When the Sc-Pd-Au compound ScPdAu6 [C2/m] is calculated with r²SCAN, the elastic constant C44 is 27.4 GPa, the elastic constant C55 is 29.3 GPa, the elastic constant C66 is 49.5 GPa, the elastic constant C15 is -13.3 GPa, the elastic constant C25 is 8.0 GPa and the elastic constant C35 is 17.2 GPa. When MnRuSi2 [Pmma] is calculated with r²SCAN, the magnitude of CQ(Ru) is 5.75 MHz and the highest-frequency Ru NQR line is 1.68 MHz.